Computed values

r²SCAN on r²SCAN+rVV10 geometries predicts that intact adsorbed AsH3 on clean W(110) (coverage 0.88 per nm²) (remark: at best metastable, as a reacted form is lower) has a work function (WF) of the surface with the adsorbed species of 4.37 eV.

harmonic transition-state theory on RPBE//rev-vdW-DF2 gives the surface reaction Si₃H₈(ads) + Cl(ads) → SiH₃SiH₂SiH₂(ads) + HCl(ads) on Si-terminated HfSi(210) (lattice parameters b < c < a) (remark: an adsorbate has partly split; a reactant or product has no intact minimum) a log₁₀(k1/s⁻¹), forward step, per site with θ = 1 for each adsorbed reactant, T = 200 °C of -5.9, a log₁₀(k1/s⁻¹), forward step, per site with θ = 1 for each adsorbed reactant, T = 300 °C of -2.5 and a log₁₀(k1/s⁻¹), forward step, per site with θ = 1 for each adsorbed reactant, T = 400 °C of 0.0.

BEEF-vdW on rev-vdW-DF2 geometries gives an ordered monolayer of the thiol C6HF5S (R-SH → RS* + ½ H2, R = pentafluorophenyl) on clean Mo(110) (3.58 molecules per nm², 2 per cell) (remark: not checked against measurements) a reaction energy per molecule relative to the uncoated surface and gas-phase molecules (negative = favorable) of -2.49 eV and a work function of the bare surface of 4.80 eV.

harmonic transition-state theory on rev-vdW-DF2 gives SiH₄* → SiH₃* + H* on acac-precovered Ir(211) (1.6 acac/nm²) (1.82 nm² cell, acac: acetylacetonate) (remark: this method missed its lab check on clean surfaces' barriers; a bond is so stretched that an adsorbate may be little more than its pieces; the layer rearranges into a higher form than its reference, and a lower one may exist; an adsorbed state may be short-lived; the layer has a lower arrangement that the search missed; counts from the reactant's rearranged layer; the search may have missed a lower arrangement of the layer; the saddle is mainly another motion than the bond's breaking; further bonds break past the saddle) a common logarithm of the rate constant of the back reaction in s⁻¹ per site, at 300 °C and unit coverages of -14.6.

r²SCAN-D4/SMD//B3LYP-D4 gives the reaction in which H₂O₂ in water oxidizes the cadmium–sulfur bond of the CdS model cluster Cd(OH)(H₂O)₂-SH (3 further explicit waters, etchant at 1 mol/L, a second alternative to the lowest path found, multistep oxidation) (remark: this method missed its lab check; a structure keeps a stray imaginary mode; the metal has fewer neighbors than in many solids, so may react far more easily than its film; the metal may hold too few waters; ωB97M-V's barriers on metals are below measured ones) a free energy of activation ΔG_act (25 °C, max. rise from reactants or any prior minimum) of 66.6 kJ/mol.

ωB97M-V/SMD//B3LYP-D4 predicts that the intermediate in the aqueous cleavage of the Si-O bond of Si(OH)₃-OSi(OSiH₃)₃ (a cluster model of SiO₂) by acid hydrolysis with H₃O⁺ (3 further explicit waters, etchant at 1 mol/L, associative path; at this point: adduct) has a Wiberg bond index of the Si–O bond to the leaving group of 0.38, a net atomic charge of the silicon centre from intrinsic atomic orbitals of 1.89 e and an IAO partial charge of the leaving oxygen atom of -0.84 e.

LAK on r²SCAN geometries gives a Zn atom (bonded to 4 O and 1 H; to 4 O without the defect; 1.78 Å from the defect) at interstitial H (charge -1; as H on metal; nearest metals Ga at 1.7 Å, Zn at 1.8 Å, Zn at 2.3 Å, Ga at 2.4 Å and Ga at 3.5 Å) in In-Ga-Zn oxide (amorphous, 1:1:2 metal atomic ratio) (remark: such values missed their lab check; a learned potential made the glass; usually not the lowest form at this charge) a ⁶⁷Zn quadrupole coupling constant (C_Q) of 14.7 MHz.

rev-vdW-DF2//r²SCAN+rVV10 gives the reaction SiF4(g) → SiF3* + F* (dissociative adsorption) at two neighbouring top atoms (bare C and bare C) on 4H-SiC(0001̄) that is otherwise covered with H (0.98 nm² cell) (remark: r2SCAN+rVV10 missed its lab check on barriers; a barrierless path may exist; a lower path may exist; its electronic state is in doubt) an activation barrier relative to the adsorbed state of 0.34 eV, an ETS relative to separated reactants of 0.06 eV, a reverse activation energy of 2.09 eV and an overall barrier height, largest energy difference between any state and a later, higher one of 0.34 eV.

DFT-r2SCAN gives a Ga atom (bonded to 4 O; 3.11 Å from the defect) at interstitial H (charge +1; as a hydroxyl; nearest metals Ga at 2.4 Å, In at 2.6 Å, In at 2.7 Å, In at 2.9 Å and Ga at 3.1 Å) in amorphous InGaO_x (In/Ga = 1/2) (remark: such values missed their lab check; a learned potential made the glass) a NQCC C_Q for Ga-71 of -24.1 MHz and an asymmetry parameter of the nuclear quadrupole interaction of 0.63.

r²SCAN on r²SCAN+rVV10 geometries predicts that the reaction Si-O + H2S → Si-SH + H-O of one molecule with one Si-O bond in amorphous organosilica (SiCOH) with a quarter of its siloxane linkages replaced by Si-CH₂-Si (represented by Si₃₂C₁₆O₄₈H₃₂) (at one 1.63 Å bond picked as typical, with the attacked Si bonded to 4 O, and the leaving O to 2 Si at an angle of 144° to the bond) (remark: not checked against measurements; the glass is a bond-switching model) has an initial-state energy (molecule next to the bond) referenced to the free gas and the bare glass of -0.24 eV.

r²SCAN+rVV10 gives niobium cluster (n = 6) on a monolayer WS₂ support (lowest form found, unreacted with the surface) (remark: this method missed its lab check; the intact adatom is only metastable) a binding energy per atom relative to isolated adatoms (positive = bound) of 2.40 eV and a binding energy of one atom to the rest of the adsorbed cluster, relative to an isolated adatom (positive if bound) of 3.52 eV.

optB88-vdW//rev-vdW-DF2 gives the elementary step Al(CH₃)Cl₂* + * → Al(CH₃)Cl* + Cl* on Rh(100) (remark: this method puts whole depositions too far uphill) a ΔrE for separately adsorbed species of -0.32 eV.

RPBE//r²SCAN+rVV10 predicts that the reaction Cl* + H* → HCl(g) (recombinative desorption) at neighbouring atoms of two dimers in one row (Ge-Cl and Ge-H) on Ge(001)-2×1 with H termination outside the reaction site and one Ga substituted for the first atom's dimer partner (no H on Ga, 2.56 nm² cell) (remark: not checked against measurements) has a ΔE to the non-interacting products (reaction energy) of 1.48 eV.

rev-vdW-DF2 on r²SCAN+rVV10 geometries gives GaS monolayer, free-standing, with one top-side S point vacancy and one Sb atom (remark: not checked against measurements; may not be converged) an activation energy for penetration of the sheet from its lowest-energy site of 3.53 eV.

r²SCAN+rVV10 predicts that wurtzite Al0.67Sc0.33N with Hf on 8.33% of the cation sites and C on 8.33% of the anion sites (stress-free, one quasi-random Al28Sc16Hf4C4N44 cell, single domain) (remark: not checked against measurements) has an elastic constant C11 of 297 GPa, an elastic constant C12 of 159 GPa, an elastic constant C13 of 134 GPa, an elastic constant C33 of 182 GPa and an elastic constant C44 of 110 GPa.

harmonic transition-state theory on r²SCAN+rVV10//rev-vdW-DF2 predicts that the reaction HBr* → Br* + H* on Sc/Si-terminated ScSi(010) (axes c < a < b) (remark: the same calculation in rev-vdW-DF2 missed its lab check on barriers; the saddle is mainly another motion than the bond's breaking) has a decadic logarithm of the forward rate coefficient in s⁻¹ at 200 °C of 12.3, a decadic logarithm of the forward rate coefficient in s⁻¹ at 300 °C of 12.3, a decadic logarithm of the forward rate coefficient in s⁻¹ at 400 °C of 12.3, a common logarithm of the rate constant of the back reaction in s⁻¹ per site, at 300 °C and unit coverages of -11.9 and a log10 of the probability of reaction per surface impingement from the gas at 300 °C of 0.0.